Computed values

Crystal  Symmetry  System  Theory  Remark  Result
Au2Nb  Cmcm  substitutional Pt impurity at the Au site (Pt_Au), site fraction 1/24  vdW-DF  -  density of states within about 0.4 eV of the Fermi level 0.634 states/eV per atom
InN6Sc5  Pmmm  substitutional As impurity at the N site (As_N) (site 2 of 4), site fraction 1/12  DD-r2SCANH  -  computed widest gap near the Fermi level 1.235 eV; computed gap between filled and empty levels 1.235 eV
La2AsSe  P4/mmm  Te substituting for Se, 1 in 8  HSEsol  -  density of states within about 0.4 eV of the Fermi level 0.302 states/eV per atom
Ir3RuSi2  Pmc21  substitutional Ni impurity at the Si site (Ni_Si) (10-fold site), Ni doping level: 12.5%  r2SCAN  -  density of states within about 0.4 eV of the Fermi level 0.615 states/eV per atom
BaGaSnH  P3m1  -  PBEsol  -  volume 23 Å³/atom
Ir2NiPd  R-3m  (11-20) surface plane, 6.7 Å thick film  r2SCAN  -  mean distance to the nearest neighbour 2.535 Å; distance between the film's outermost nuclei 5.595 Å; shortest distance between two atoms 2.461 Å
AlCu  P21/m  (010) surface plane, 6.0 Å thick film  r2SCAN  -  work function 4.7 eV
AlAuTi  I4mm  substitutional Si impurity at the Al site (Si_Al), site fraction 1/9  SCAN  -  density of states within about 0.4 eV of the Fermi level 0.504 states/eV per atom
InLa2Pt3Si4  C222  -  r2SCAN  -  lattice constant a 6.092 Å; lattice constant b 6.101 Å; lattice constant c 10.26 Å
Cu3Ga4PdY2  C222  substitutional Zn impurity at the Ga site (Zn_Ga) (site 3 of 3), site fraction 1/12  r2SCAN  -  lattice constant a 5.775 Å; lattice constant b 5.792 Å; lattice constant c 10.24 Å; mean distance from the doped site to its 5 nearest neighbours 2.464 Å; change in volume per atom -0.119 %
Au4Cu3Ga  Fmmm  -  WC  -  density of states within about 0.4 eV of the Fermi level 0.297 states/eV per atom
AsBiCd2O6  Cmc21  neutral interstitial Li atom (Li_i), calculated in a cell of 40 atoms  r2SCAN  -  largest shift of a host atom 0.637 Å
Cd3Sn3WO12  R3  neutral Cd-on-Sn antisite, 38-atom cell  DSH  doubtful: a hybrid seldom loses a moment, so this one has probably kept a false state from its start  computed widest gap near the Fermi level 1.242 eV; computed gap between filled and empty levels 1.242 eV; net spin moment of the cell 0.000 μB; largest spin moment on one atom 0.622 μB
Co3Cu2  R-3m  (10-11) surface plane, 8.5 Å thick film  r2SCAN+rVV10  -  net moment 1.1 μB/atom
Bi2CaMn2  P-3m1  substitutional Fe impurity at the Mn site (Fe_Mn), site fraction 1/12  TM  doubtful: the moment doesn't fit the electron count, so bands are partly filled on this k-mesh  net spin moment of the cell 7.33 μB; largest spin moment on one atom 4.082 μB
BW2  I4/mcm  substitutional Al impurity at the W site (Al_W), site fraction 1/16  PET-OMAD-S (machine-learned potential)  -  substitution energy 0.6 eV